r2SCAN run on Ar lattice diffusion in face-centred cubic Rh (remark: this method missed its lab check) finished: energy barrier for migration of the pair formed by Ar on a Rh site and a Rh vacancy = 2.35 eV